Simulation summary

compound & symmetry & case & theory & electronic DOS in a window of about ±0.2 eV centered on the Fermi energy [states/eV per atom] & average Fermi velocity [10⁵ m/s] & strain energy per atom [meV per atom] & average in-plane normal stress (+ tensile, − compressive) [GPa] \\
\hline
tungsten digermanide & I4/mmm & -0.5% biaxial strain in the (100) plane & PBEsol & 0.271 & 4.671 & 0.980 & -1.963 \\